First-principles data

Within r2SCAN, a near-interface V_O–F complex for SiO2 on strain-relaxed Si0.25Ge0.75(001) (distance from interface 1 into the amorphous SiO2: 0.0 Å) (remark: one site in one model; its depth differs with its charge; not checked against measurements) is found to have a binding energy of F (positive for bound) referenced to the F interstitial 8.6 Å deep in Si0.25Ge0.75, E_F at midgap of Si0.25Ge0.75 of 1.01 eV and an energy to release F into an interstitial site 8.6 Å into Si0.25Ge0.75, Fermi level at the Si0.25Ge0.75 conduction-band minimum of 1.01 eV.